Relaxed structures from a DFT study of the reaction N-H* + Ta(NtBu)(NMe2)3 → N-Ta(NtBu)(NMe2)2* + HNMe2 (first ligand exchange) on β-Si3N4(0001) with 6.0 NH2 and 6.0 NH per nm²

They can include metastable forms, forms that only their symmetry keeps from distorting, and reference structures, such as a clean host or a free molecule. Many lattices were held, and may come from another functional. Learned potentials proposed many of the starting structures, and made any amorphous part.

A slab (10 C, 72 H, 73 N, 45 Si and 1 Ta atoms), relaxed in r2SCAN+rVV10 with the first 60 atoms held:
201
Lattice="13.1581 0 0 -6.5791 11.3953 0 0 0 30" pbc="T T F"
H 10.907 0.976 6
H 6.859 1.361 6
H 1.971 1.461 6
H 4.328 4.775 6
H 0.28 5.159 6
H 8.55 5.26 6
H -2.251 8.573 6
H 6.859 8.958 6
H 1.971 9.058 6
H 4.546 1.866 6.36
H -0.657 2.727 6.36
H 9.268 3.005 6.359
H -2.033 5.664 6.36
H 5.922 6.525 6.36
H 2.69 6.803 6.359
H 4.546 9.463 6.36
H -0.657 10.323 6.36
H -3.89 10.602 6.359
N 8.772 0 7.197
Si 10.487 0.212 7.197
Si 7.731 1.378 7.197
Si 1.52 2.207 7.197
N -0.203 2.392 7.197
N 4.609 2.426 7.197
N 8.752 2.779 7.197
N 2.193 3.798 7.197
Si 3.908 4.011 7.197
Si 1.152 5.177 7.197
Si 8.099 6.006 7.197
N -1.97 6.225 7.197
N 6.376 6.19 7.197
N 2.173 6.577 7.197
N -4.386 7.597 7.197
Si -2.672 7.809 7.197
Si 7.731 8.975 7.197
Si 1.52 9.804 7.197
N -0.203 9.989 7.197
N 4.609 10.023 7.197
N -4.406 10.375 7.197
N 4.386 0 8.649
N 10.985 1.02 8.649
N 1.97 1.372 8.649
N 6.782 1.406 8.649
Si 5.059 1.591 8.649
Si -1.152 2.42 8.649
Si 9.251 3.586 8.649
N -2.193 3.798 8.649
N 4.406 4.818 8.649
N 0.203 5.205 8.649
N 8.549 5.171 8.649
Si -1.52 5.39 8.649
Si 5.427 6.218 8.649
Si 2.672 7.384 8.649
N 4.386 7.597 8.649
N -2.173 8.617 8.649
N 1.97 8.969 8.649
N 6.782 9.003 8.649
Si 5.059 9.188 8.649
Si -1.152 10.017 8.649
Si -3.908 11.183 8.649
N 8.772 -0.001 10.128
Si 10.493 0.199 10.101
Si 7.739 1.39 10.101
Si 1.505 2.208 10.102
N -0.219 2.39 10.095
N 4.618 2.414 10.095
N 8.76 2.792 10.093
N 2.193 3.798 10.131
Si 3.913 3.998 10.102
Si 1.159 5.189 10.102
Si 8.085 6.007 10.101
N -1.962 6.211 10.095
N 6.359 6.19 10.095
N 2.181 6.59 10.094
N -4.386 7.597 10.13
Si -2.664 7.797 10.101
Si 7.739 8.988 10.101
Si 1.505 9.805 10.101
N -0.22 9.99 10.094
N 4.618 10.009 10.094
N -4.398 10.39 10.095
N 4.387 0.002 11.647
N 10.993 0.999 11.556
N 1.951 1.376 11.557
N 6.797 1.421 11.555
Si 5.078 1.589 11.557
Si -1.163 2.405 11.557
Si 9.247 3.602 11.554
N -2.192 3.797 11.647
N 4.41 4.801 11.557
N 0.216 5.217 11.557
N 8.53 5.174 11.555
Si -1.504 5.383 11.556
Si 5.414 6.207 11.555
Si 2.665 7.401 11.556
N 4.384 7.597 11.647
N -2.167 8.599 11.556
N 1.947 8.972 11.555
N 6.796 9.018 11.555
Si 5.075 9.183 11.555
Si -1.164 10.007 11.555
Si -3.911 11.2 11.556
N -0.158 2.419 12.94
N 4.563 2.453 12.938
N 8.759 2.724 12.934
N -2.017 6.247 12.938
N 6.42 6.222 12.936
N 2.174 6.52 12.937
N -0.161 10.02 12.938
N 4.561 10.044 12.937
N -4.4 10.321 12.937
Si 10.475 0.221 13.017
Si 7.728 1.363 13.018
Si 1.537 2.208 13.02
Si 3.897 4.025 13.019
Si 1.144 5.159 13.019
Si 8.114 6.008 13.016
Si -2.681 7.82 13.016
Si 7.728 8.96 13.015
Si 1.533 9.806 13.018
N 2.193 3.797 13.185
N -4.385 7.596 13.179
N 2.193 11.392 13.175
H 4.153 1.819 13.625
H 9.522 2.671 13.61
H -0.498 3.099 13.622
H -2.446 5.613 13.615
H 2.931 6.478 13.62
H 6.083 6.903 13.618
H 4.126 9.408 13.608
H -3.64 10.273 13.618
H -0.492 10.712 13.613
N 10.914 1.121 14.42
N 6.734 1.305 14.424
N 2.095 1.374 14.43
N 4.34 4.926 14.429
N 0.142 5.09 14.427
N 8.674 5.176 14.419
N -2.233 8.722 14.423
N 6.723 8.898 14.42
N 2.088 8.968 14.415
H 1.772 8.017 14.549
H -1.249 8.926 14.536
H 6.055 9.651 14.527
H 1.782 0.419 14.551
H 11.894 1.331 14.553
H 6.083 2.068 14.552
H 8.379 4.218 14.552
H 5.324 5.129 14.551
H -0.533 5.831 14.558
H 10.463 0.838 15.282
H 7.222 1.073 15.284
H 2.001 1.904 15.287
H 3.926 4.579 15.285
H 0.633 4.87 15.284
H 8.623 5.703 15.281
H -2.646 8.387 15.284
H 7.22 8.718 15.283
H 2.126 9.498 15.279
H 9.984 2.947 15.953
H 4.364 8.859 15.951
H -1.014 10.845 16.025
H 4.79 10.484 16.542
H 0.06 9.616 16.705
H 5.639 1.73 16.846
H -1.048 1.831 16.779
C 4.393 9.51 16.835
C 9.868 3.415 16.933
H 10.363 4.392 16.896
H 2.359 7.731 16.893
C -0.529 10.506 16.952
H 8.801 3.57 17.122
N 3.069 9.66 17.41
N 6.893 0.156 17.51
H 5.088 9.055 17.559
C -1.187 2.319 17.747
H -0.654 3.275 17.728
H -1.326 10.209 17.655
C 6.142 1.375 17.758
C 2.508 8.368 17.778
C 10.478 2.535 18.029
N 9.806 1.264 18.065
H 6.806 2.167 18.115
Ta 2.161 11.234 18.229
H 1.531 8.481 18.267
H 5.363 1.212 18.519
H -0.745 1.684 18.52
H 3.165 7.829 18.476
C 10.316 3.231 19.386
H -2.37 4.218 19.371
H 9.256 3.354 19.625
H 0.173 9.816 19.815
H 10.78 2.641 20.18
N 1.943 10.908 20.184
C 0.82 10.112 20.648
H 10.192 0.541 20.907
H 1.153 9.196 21.16
C 2.766 11.364 21.284
H 0.197 10.68 21.356
H 3.154 10.515 21.868
H 8.773 0.607 21.975

A slab (8 C, 65 H, 72 N, 45 Si and 1 Ta atoms), relaxed in r2SCAN+rVV10 with the first 60 atoms held:
191
Lattice="13.1581 0 0 -6.5791 11.3953 0 0 0 30" pbc="T T F"
H 10.907 0.976 6
H 6.859 1.361 6
H 1.971 1.461 6
H 4.328 4.775 6
H 0.28 5.159 6
H 8.55 5.26 6
H -2.251 8.573 6
H 6.859 8.958 6
H 1.971 9.058 6
H 4.546 1.866 6.36
H -0.657 2.727 6.36
H 9.269 3.005 6.359
H -2.033 5.664 6.36
H 5.922 6.525 6.36
H 2.689 6.803 6.359
H 4.546 9.463 6.36
H -0.657 10.323 6.36
H -3.89 10.602 6.359
N 8.772 0 7.197
Si 10.487 0.212 7.197
Si 7.731 1.379 7.197
Si 1.52 2.207 7.197
N -0.203 2.392 7.197
N 4.609 2.426 7.197
N 8.752 2.779 7.197
N 2.193 3.798 7.197
Si 3.908 4.011 7.197
Si 1.152 5.177 7.197
Si 8.099 6.006 7.197
N -1.97 6.225 7.197
N 6.376 6.191 7.197
N 2.173 6.577 7.197
N -4.386 7.597 7.197
Si -2.672 7.809 7.197
Si 7.731 8.975 7.197
Si 1.52 9.804 7.197
N -0.203 9.989 7.197
N 4.609 10.023 7.197
N -4.406 10.375 7.197
N 4.386 0 8.649
N 10.985 1.02 8.649
N 1.97 1.372 8.649
N 6.783 1.406 8.649
Si 5.059 1.591 8.649
Si -1.152 2.42 8.649
Si 9.251 3.586 8.649
N -2.193 3.799 8.649
N 4.406 4.818 8.649
N 0.203 5.205 8.649
N 8.549 5.171 8.649
Si -1.52 5.389 8.649
Si 5.427 6.218 8.649
Si 2.672 7.384 8.649
N 4.386 7.597 8.649
N -2.173 8.617 8.649
N 1.97 8.969 8.649
N 6.782 9.003 8.649
Si 5.059 9.188 8.649
Si -1.152 10.017 8.649
Si -3.908 11.183 8.649
Si 10.492 0.199 10.102
Si 7.739 1.389 10.101
Si 1.505 2.207 10.102
N -0.219 2.389 10.095
N 4.617 2.415 10.093
N 8.763 2.79 10.091
N 2.193 3.798 10.131
Si 3.914 3.998 10.1
Si 1.161 5.19 10.102
Si 8.086 6.007 10.1
N -1.96 6.211 10.093
N 6.36 6.191 10.094
N 2.182 6.592 10.097
N -4.387 7.598 10.129
Si -2.665 7.796 10.1
Si 7.738 8.988 10.1
Si 1.505 9.802 10.107
N -0.22 9.989 10.093
N 4.617 10.008 10.096
N -4.401 10.391 10.094
N 2.193 11.393 10.129
Si 9.25 3.601 11.55
Si -1.171 10.01 11.548
N 4.381 0.005 11.637
N 10.991 0.995 11.559
N 1.946 1.377 11.559
N 6.797 1.426 11.551
Si 5.079 1.588 11.553
Si -1.163 2.401 11.558
N -2.189 3.794 11.64
N 4.409 4.803 11.555
N 0.221 5.222 11.558
N 8.534 5.173 11.551
Si -1.501 5.379 11.551
Si 5.417 6.207 11.554
Si 2.665 7.404 11.56
N -2.167 8.598 11.552
N 1.939 8.971 11.57
N 6.795 9.019 11.556
Si 5.074 9.184 11.558
Si -3.914 11.202 11.555
N 4.386 7.597 11.653
N -0.16 2.417 12.943
N 4.563 2.45 12.933
N 8.757 2.73 12.929
N -2.014 6.239 12.93
N 6.426 6.22 12.933
N -0.18 10.038 12.931
N 4.549 10.046 12.943
N -4.395 10.318 12.938
Si 10.464 0.228 13.023
Si 7.724 1.373 13.018
Si 1.534 2.209 13.024
Si 3.899 4.018 13.013
Si 1.144 5.161 13.024
Si 8.121 6.002 13.015
N 2.191 6.519 12.952
Si -2.672 7.812 13.011
Si 7.737 8.952 13.009
Si 1.508 9.817 13.035
N 8.761 0.002 13.172
N 2.193 3.799 13.188
N -4.378 7.59 13.173
H 4.158 1.816 13.623
H 9.506 2.685 13.622
H -0.507 3.09 13.627
H -2.426 5.608 13.618
H 2.979 6.413 13.595
H 6.094 6.905 13.614
H 4.147 9.412 13.632
H -3.631 10.264 13.614
H -0.535 10.696 13.625
H 1.808 7.964 14.295
N 10.886 1.125 14.435
N 6.75 1.326 14.426
N 2.104 1.378 14.427
N 4.359 4.922 14.419
N 0.139 5.1 14.428
N 8.678 5.171 14.424
N -2.232 8.689 14.427
N 6.725 8.891 14.411
H 5.348 5.12 14.509
N 1.93 8.97 14.476
H 6.078 9.664 14.502
H 1.815 0.418 14.559
H 11.864 1.327 14.593
H 6.109 2.077 14.631
H 8.373 4.217 14.56
H -0.513 5.861 14.566
H -1.257 8.917 14.577
H 10.431 0.771 15.269
H 7.134 0.884 15.251
H 2.058 1.906 15.288
H 3.985 4.54 15.279
H 0.632 4.879 15.283
H 8.616 5.707 15.28
H -2.651 8.323 15.273
H 7.234 8.743 15.274
H 4.939 0.424 15.747
H 4.6 9.026 16.106
H 3.415 7.132 16.247
H -2.372 10.31 16.266
Ta 1.732 9.389 16.44
H 5.322 10.613 16.385
H 2.351 5.768 16.55
C -1.964 11.256 16.623
C 4.645 9.858 16.816
C 2.73 6.704 16.989
N 0.298 10.316 16.998
H 3.813 0.418 17.12
N 3.329 10.424 17.056
H 6.693 1.584 17.339
N 1.632 7.607 17.295
H 10.672 0.937 17.544
C -0.809 11.021 17.603
H 5.11 9.489 17.744
H 0.247 6.092 17.766
C 9.989 0.171 17.946
H 3.314 6.449 17.886
H 9.007 0.62 18.075
C 6.257 0.979 18.139
C 0.68 7.006 18.202
H -0.128 7.704 18.415
H -1.746 9.241 18.419
H 5.423 1.539 18.574
C -1.336 10.188 18.781
H 7.013 0.835 18.916
H 3.8 11.279 18.935
H 1.156 6.72 19.153
H -2.132 10.725 19.307
H -0.531 9.972 19.489

A slab (8 C, 65 H, 72 N, 45 Si and 1 Ta atoms), relaxed in r2SCAN+rVV10 with the first 60 atoms held:
191
Lattice="13.1581 0 0 -6.5791 11.3953 0 0 0 30" pbc="T T F"
H 10.907 0.976 6
H 6.859 1.361 6
H 1.971 1.461 6
H 4.328 4.775 6
H 0.28 5.159 6
H 8.55 5.26 6
H -2.251 8.573 6
H 6.859 8.958 6
H 1.971 9.058 6
H 4.546 1.866 6.36
H -0.657 2.727 6.36
H 9.269 3.005 6.359
H -2.033 5.664 6.36
H 5.922 6.525 6.36
H 2.689 6.803 6.359
H 4.546 9.463 6.36
H -0.657 10.323 6.36
H -3.89 10.602 6.359
N 8.772 0 7.197
Si 10.487 0.212 7.197
Si 7.731 1.379 7.197
Si 1.52 2.207 7.197
N -0.203 2.392 7.197
N 4.609 2.426 7.197
N 8.752 2.779 7.197
N 2.193 3.798 7.197
Si 3.908 4.011 7.197
Si 1.152 5.177 7.197
Si 8.099 6.006 7.197
N -1.97 6.225 7.197
N 6.376 6.191 7.197
N 2.173 6.577 7.197
N -4.386 7.597 7.197
Si -2.672 7.809 7.197
Si 7.731 8.975 7.197
Si 1.52 9.804 7.197
N -0.203 9.989 7.197
N 4.609 10.023 7.197
N -4.406 10.375 7.197
N 4.386 0 8.649
N 10.985 1.02 8.649
N 1.97 1.372 8.649
N 6.783 1.406 8.649
Si 5.059 1.591 8.649
Si -1.152 2.42 8.649
Si 9.251 3.586 8.649
N -2.193 3.799 8.649
N 4.406 4.818 8.649
N 0.203 5.205 8.649
N 8.549 5.171 8.649
Si -1.52 5.389 8.649
Si 5.427 6.218 8.649
Si 2.672 7.384 8.649
N 4.386 7.597 8.649
N -2.173 8.617 8.649
N 1.97 8.969 8.649
N 6.782 9.003 8.649
Si 5.059 9.188 8.649
Si -1.152 10.017 8.649
Si -3.908 11.183 8.649
Si 10.491 0.199 10.1
Si 7.74 1.389 10.098
Si 1.505 2.209 10.1
N -0.219 2.393 10.094
N 4.615 2.415 10.093
N 8.762 2.792 10.095
N 2.192 3.8 10.13
Si 3.913 3.999 10.1
Si 1.159 5.191 10.101
Si 8.086 6.006 10.102
N -1.962 6.21 10.095
N 6.36 6.189 10.095
N 2.182 6.592 10.098
N -4.386 7.597 10.129
Si -2.664 7.797 10.102
Si 7.739 8.987 10.099
Si 1.506 9.802 10.106
N -0.218 9.986 10.092
N 4.616 10.007 10.096
N -4.4 10.39 10.093
N 2.193 11.392 10.123
N 6.795 1.425 11.544
N 4.386 0.003 11.638
N 10.991 0.999 11.552
N 1.953 1.377 11.554
Si 5.079 1.588 11.552
Si -1.164 2.404 11.557
Si 9.244 3.601 11.559
N 4.409 4.802 11.557
N 0.216 5.222 11.555
N 8.532 5.176 11.557
Si -1.506 5.383 11.557
Si 5.417 6.205 11.556
Si 2.664 7.402 11.562
N -2.169 8.6 11.555
N 1.945 8.971 11.568
N 6.795 9.015 11.553
Si 5.074 9.181 11.555
Si -1.165 10.007 11.551
Si -3.91 11.202 11.551
N 10.965 3.795 11.651
N 4.384 7.594 11.655
N -0.159 2.407 12.938
N 4.571 2.45 12.937
N 8.739 2.735 12.944
N 6.423 6.22 12.94
N -2.015 6.251 12.938
N -0.169 10.024 12.931
N 4.564 10.048 12.937
N -4.398 10.325 12.934
Si 10.474 0.226 13.015
Si 7.717 1.364 13.009
Si 1.535 2.204 13.018
Si 3.899 4.015 13.013
Si 1.141 5.153 13.017
Si 8.12 6.01 13.02
N 2.18 6.523 12.959
Si -2.675 7.825 13.02
Si 7.731 8.964 13.009
Si 1.523 9.826 13.03
N 8.772 0.009 13.14
N 2.194 3.795 13.179
N -4.382 7.6 13.179
H 4.169 1.814 13.626
H 9.499 2.675 13.624
H -0.509 3.071 13.629
H -2.434 5.619 13.621
H 2.979 6.398 13.589
H 6.089 6.909 13.616
H -3.637 10.274 13.613
H -0.512 10.704 13.612
H 4.201 9.423 13.654
H 1.885 8.004 14.333
N 10.894 1.106 14.434
N 6.728 1.233 14.408
N 2.103 1.375 14.425
N 4.334 4.925 14.424
N 0.128 5.061 14.411
N 8.681 5.182 14.429
N -2.233 8.723 14.429
N 6.739 8.902 14.425
H 5.319 5.132 14.534
N 1.968 9.018 14.489
H 1.797 0.42 14.553
H 11.873 1.28 14.62
H 8.379 4.227 14.562
H -0.53 5.812 14.569
H -1.252 8.933 14.564
H 6.081 9.658 14.57
H 6.088 1.975 14.651
H 7.195 0.822 15.209
H 10.392 0.801 15.261
H 2.03 1.906 15.284
H 3.945 4.545 15.28
H 0.6 4.789 15.262
H 8.621 5.715 15.287
H -2.664 8.4 15.286
H 7.272 8.72 15.266
H 8.579 2.364 16.079
H 3.731 7.091 16.226
H 5.418 7.559 16.156
H 1.501 6.727 16.275
Ta 2.241 9.482 16.427
C 4.504 7.66 16.759
N 4.124 9.056 16.907
N 1.971 11.185 16.929
H 6.338 1.419 16.991
H 10.062 2.099 17.008
H -0.117 6.676 16.966
H 6.108 9.764 17.013
C 8.977 2.209 17.085
C 0.926 6.957 17.179
N 1.024 8.363 17.528
C 5.15 9.844 17.549
H 4.861 10.896 17.564
C 8.345 0.973 17.738
H 8.768 3.103 17.682
H 4.665 7.175 17.734
C 6.841 1.219 17.939
H 1.294 6.308 17.989
H 6.367 0.347 18.394
H -0.848 8.48 18.495
H 6.685 2.08 18.597
H 5.329 9.516 18.586
C 0.218 8.68 18.687
H 0.327 9.732 18.948
H 10.067 0.582 19.006
C 8.993 0.753 19.113
H 0.515 8.074 19.557
H 1.979 11.275 19.607
H 8.845 1.626 19.757

A slab (8 C, 65 H, 72 N, 45 Si and 1 Ta atoms), relaxed in r2SCAN+rVV10 with the first 60 atoms held:
191
Lattice="13.1581 0 0 -6.5791 11.3953 0 0 0 30" pbc="T T F"
H 10.907 0.976 6
H 6.859 1.361 6
H 1.971 1.461 6
H 4.328 4.775 6
H 0.28 5.159 6
H 8.55 5.26 6
H -2.251 8.573 6
H 6.859 8.958 6
H 1.971 9.058 6
H 4.546 1.866 6.36
H -0.657 2.727 6.36
H 9.269 3.005 6.359
H -2.033 5.664 6.36
H 5.922 6.525 6.36
H 2.689 6.803 6.359
H 4.546 9.463 6.36
H -0.657 10.323 6.36
H -3.89 10.602 6.359
N 8.772 0 7.197
Si 10.487 0.212 7.197
Si 7.731 1.379 7.197
Si 1.52 2.207 7.197
N -0.203 2.392 7.197
N 4.609 2.426 7.197
N 8.752 2.779 7.197
N 2.193 3.798 7.197
Si 3.908 4.011 7.197
Si 1.152 5.177 7.197
Si 8.099 6.006 7.197
N -1.97 6.225 7.197
N 6.376 6.191 7.197
N 2.173 6.577 7.197
N -4.386 7.597 7.197
Si -2.672 7.809 7.197
Si 7.731 8.975 7.197
Si 1.52 9.804 7.197
N -0.203 9.989 7.197
N 4.609 10.023 7.197
N -4.406 10.375 7.197
N 4.386 0 8.649
N 10.985 1.02 8.649
N 1.97 1.372 8.649
N 6.783 1.406 8.649
Si 5.059 1.591 8.649
Si -1.152 2.42 8.649
Si 9.251 3.586 8.649
N -2.193 3.799 8.649
N 4.406 4.818 8.649
N 0.203 5.205 8.649
N 8.549 5.171 8.649
Si -1.52 5.389 8.649
Si 5.427 6.218 8.649
Si 2.672 7.384 8.649
N 4.386 7.597 8.649
N -2.173 8.617 8.649
N 1.97 8.969 8.649
N 6.782 9.003 8.649
Si 5.059 9.188 8.649
Si -1.152 10.017 8.649
Si -3.908 11.183 8.649
Si 10.492 0.201 10.101
Si 7.74 1.389 10.097
Si 1.505 2.209 10.101
N -0.22 2.394 10.096
N 4.614 2.414 10.092
N 8.762 2.791 10.095
N 2.191 3.8 10.131
Si 3.912 3.999 10.1
Si 1.158 5.191 10.103
Si 8.086 6.006 10.102
N -1.961 6.21 10.096
N 6.361 6.189 10.094
N 2.183 6.591 10.097
N -4.385 7.596 10.128
Si -2.664 7.796 10.1
Si 7.74 8.986 10.098
Si 1.506 9.802 10.104
N -0.218 9.986 10.093
N 4.616 10.009 10.095
N -4.4 10.39 10.093
N 2.193 11.392 10.122
N 6.793 1.422 11.542
N 4.384 0.001 11.64
N 10.99 1.001 11.554
N 1.952 1.379 11.556
Si 5.077 1.586 11.551
Si -1.164 2.405 11.559
Si 9.243 3.599 11.56
N 4.41 4.801 11.556
N 0.217 5.227 11.562
N 8.531 5.175 11.556
Si -1.506 5.385 11.56
Si 5.418 6.204 11.555
Si 2.669 7.4 11.558
N -2.169 8.6 11.553
N 1.946 8.967 11.565
N 6.795 9.013 11.55
Si 5.076 9.183 11.553
Si -1.165 10.007 11.551
Si -3.912 11.202 11.553
N 10.964 3.797 11.654
N 4.388 7.595 11.652
N -0.159 2.412 12.941
N 4.573 2.449 12.937
N 8.736 2.733 12.945
N 6.421 6.216 12.94
N -2.019 6.252 12.942
N -0.167 10.022 12.934
N 4.569 10.053 12.934
N -4.404 10.325 12.933
Si 10.473 0.229 13.019
Si 7.716 1.361 13.006
Si 1.535 2.207 13.021
Si 3.901 4.013 13.013
Si 1.147 5.16 13.023
Si 8.117 6.007 13.019
N 2.197 6.521 12.956
Si -2.683 7.827 13.015
Si 7.728 8.962 13.007
Si 1.526 9.823 13.023
N 8.77 0.006 13.131
N 2.196 3.798 13.18
N 8.771 7.597 13.176
H 4.17 1.814 13.628
H 9.494 2.67 13.628
H -0.51 3.069 13.639
H -2.453 5.62 13.617
H 2.999 6.386 13.578
H 6.086 6.903 13.616
H -3.644 10.27 13.613
H -0.494 10.728 13.599
H 4.226 9.424 13.657
H 1.956 7.984 14.31
N 10.876 1.104 14.444
N 6.727 1.216 14.407
N 2.103 1.376 14.427
N 4.339 4.923 14.422
N 0.143 5.096 14.427
N 8.684 5.181 14.427
N -2.252 8.745 14.412
N 6.734 8.895 14.423
H 1.796 0.421 14.549
H 5.325 5.122 14.539
H -0.547 5.829 14.528
H -1.28 9.009 14.512
N 1.976 9.001 14.48
H 11.849 1.287 14.644
H 8.392 4.223 14.563
H 6.095 9.663 14.581
H 6.096 1.962 14.662
H 7.225 0.825 15.201
H 10.359 0.79 15.263
H 2.018 1.904 15.286
H 3.937 4.555 15.277
H 0.643 4.939 15.293
H 8.632 5.713 15.286
H -2.645 8.416 15.284
H 7.27 8.694 15.258
H -0.178 7.742 16.035
H 5.401 7.461 16.117
H 8.268 2.42 16.175
H 3.714 7.004 16.346
Ta 2.335 9.446 16.388
C 4.539 7.577 16.788
N 2.169 11.202 16.798
H 9.853 2.306 16.948
N 4.174 8.977 16.945
H 6.175 9.656 16.992
H 6.302 0.952 17.09
C 8.776 2.246 17.127
C -0.076 7.706 17.122
H -0.141 6.651 17.432
N 1.186 8.287 17.54
C 5.229 9.766 17.542
H 4.953 10.82 17.539
H -0.937 8.232 17.566
C 8.397 0.877 17.71
H 8.498 3.047 17.82
H 4.78 7.119 17.76
C 6.89 0.829 18.003
H 0.052 11.256 18.441
H 5.421 9.456 18.582
H 6.605 1.62 18.705
H 10.234 0.716 18.865
C 9.154 0.683 19.032
C 1.389 8.175 18.971
H 1.355 7.122 19.29
H 2.364 8.581 19.255
H 0.615 8.717 19.539
H 2.324 11.11 19.474
H 8.895 1.469 19.748

A slab (8 C, 65 H, 72 N, 45 Si and 1 Ta atoms), relaxed in r2SCAN+rVV10 with the first 60 atoms held:
191
Lattice="13.1581 0 0 -6.5791 11.3953 0 0 0 30" pbc="T T F"
H 10.907 0.976 6
H 6.859 1.361 6
H 1.971 1.461 6
H 4.328 4.775 6
H 0.28 5.159 6
H 8.55 5.26 6
H -2.251 8.573 6
H 6.859 8.958 6
H 1.971 9.058 6
H 4.546 1.866 6.36
H -0.657 2.727 6.36
H 9.268 3.005 6.359
H -2.033 5.664 6.36
H 5.922 6.525 6.36
H 2.69 6.803 6.359
H 4.546 9.463 6.36
H -0.657 10.323 6.36
H -3.89 10.602 6.359
N 8.772 0 7.197
Si 10.487 0.212 7.197
Si 7.731 1.378 7.197
Si 1.52 2.207 7.197
N -0.203 2.392 7.197
N 4.609 2.426 7.197
N 8.752 2.779 7.197
N 2.193 3.798 7.197
Si 3.908 4.011 7.197
Si 1.152 5.177 7.197
Si 8.099 6.006 7.197
N -1.97 6.225 7.197
N 6.376 6.19 7.197
N 2.173 6.577 7.197
N -4.386 7.597 7.197
Si -2.672 7.809 7.197
Si 7.731 8.975 7.197
Si 1.52 9.804 7.197
N -0.203 9.989 7.197
N 4.609 10.023 7.197
N -4.406 10.375 7.197
N 4.386 0 8.649
N 10.985 1.02 8.649
N 1.97 1.372 8.649
N 6.782 1.406 8.649
Si 5.059 1.591 8.649
Si -1.152 2.42 8.649
Si 9.251 3.586 8.649
N -2.193 3.798 8.649
N 4.406 4.818 8.649
N 0.203 5.205 8.649
N 8.549 5.171 8.649
Si -1.52 5.39 8.649
Si 5.427 6.218 8.649
Si 2.672 7.384 8.649
N 4.386 7.597 8.649
N -2.173 8.617 8.649
N 1.97 8.969 8.649
N 6.782 9.003 8.649
Si 5.059 9.188 8.649
Si -1.152 10.017 8.649
Si -3.908 11.183 8.649
Si 10.492 0.199 10.102
Si 7.739 1.389 10.1
Si 1.505 2.207 10.102
N -0.219 2.39 10.095
N 4.616 2.414 10.093
N 8.762 2.79 10.092
N 2.193 3.798 10.13
Si 3.913 3.998 10.1
Si 1.16 5.19 10.102
Si 8.085 6.006 10.101
N -1.961 6.211 10.094
N 6.36 6.19 10.094
N 2.182 6.593 10.098
N -4.387 7.597 10.129
Si -2.665 7.796 10.1
Si 7.738 8.988 10.1
Si 1.505 9.803 10.107
N -0.219 9.989 10.093
N 4.617 10.008 10.096
N -4.401 10.391 10.094
N 2.193 11.393 10.131
N 4.382 0.004 11.639
N 10.992 0.997 11.557
N 1.947 1.377 11.559
N 6.796 1.425 11.551
Si 5.078 1.587 11.554
Si -1.163 2.403 11.557
Si 9.25 3.6 11.552
N -2.19 3.794 11.642
N 4.409 4.803 11.555
N 0.22 5.222 11.558
N 8.533 5.173 11.552
Si -1.501 5.38 11.552
Si 5.417 6.206 11.555
Si 2.665 7.405 11.56
N -2.167 8.598 11.553
N 1.941 8.972 11.571
N 6.795 9.018 11.555
Si 5.074 9.184 11.558
Si -1.17 10.009 11.55
Si -3.914 11.201 11.555
N 4.386 7.597 11.653
N -0.159 2.42 12.941
N 4.563 2.451 12.934
N 8.756 2.729 12.932
N -2.014 6.241 12.932
N 6.426 6.219 12.933
N -0.177 10.034 12.932
N 4.55 10.046 12.941
N -4.396 10.318 12.938
Si 10.466 0.23 13.021
Si 7.723 1.371 13.017
Si 1.535 2.21 13.022
Si 3.899 4.019 13.013
Si 1.144 5.162 13.023
Si 8.121 6.002 13.016
N 2.188 6.522 12.952
Si -2.672 7.813 13.012
Si 7.737 8.952 13.008
Si 1.512 9.816 13.038
N 8.763 0.003 13.173
N 2.194 3.8 13.186
N -4.378 7.59 13.174
H 4.159 1.817 13.624
H 9.506 2.68 13.622
H -0.505 3.095 13.625
H -2.428 5.609 13.618
H 2.976 6.419 13.597
H 6.092 6.902 13.616
H 4.148 9.413 13.63
H -3.632 10.263 13.614
H -0.53 10.695 13.624
H 1.796 7.974 14.323
N 10.894 1.127 14.431
N 6.741 1.313 14.423
N 2.103 1.376 14.425
N 4.355 4.925 14.418
N 0.142 5.099 14.429
N 8.677 5.172 14.425
N -2.233 8.695 14.427
N 6.724 8.89 14.41
H 5.344 5.114 14.523
N 1.939 8.98 14.485
H 6.076 9.663 14.501
H 1.81 0.416 14.55
H 11.874 1.332 14.573
H 6.099 2.064 14.626
H 8.374 4.217 14.563
H -0.515 5.857 14.566
H -1.258 8.921 14.577
H 10.459 0.749 15.267
H 7.147 0.897 15.251
H 2.043 1.901 15.287
H 3.962 4.556 15.276
H 0.637 4.882 15.284
H 8.622 5.708 15.281
H -2.66 8.342 15.274
H 7.234 8.744 15.273
H 4.963 0.287 15.789
H 3.458 7.153 16.164
H 4.68 9.046 16.174
H 5.431 10.629 16.393
Ta 1.822 9.444 16.451
H -2.28 10.201 16.467
H 2.415 5.819 16.63
C -1.893 11.188 16.722
C 4.723 9.913 16.841
C 2.849 6.765 16.988
N 3.415 10.52 17.009
N 0.407 10.361 17.067
H 3.882 0.365 17.197
H 6.706 1.646 17.251
N 1.797 7.694 17.369
H 10.804 1.021 17.463
C -0.698 11.065 17.673
H 3.519 6.534 17.83
H 5.147 9.583 17.802
C 10.07 0.299 17.858
H 9.1 0.79 17.912
H 0.46 6.214 18.043
C 6.338 1.07 18.104
C 0.938 7.142 18.394
H 5.505 1.619 18.554
H -1.526 9.309 18.644
H 0.161 7.856 18.656
H 7.138 0.999 18.845
H 10.392 0.04 18.879
C -1.145 10.295 18.924
H 1.508 6.893 19.302
H -1.943 10.835 19.443
H -0.305 10.163 19.612
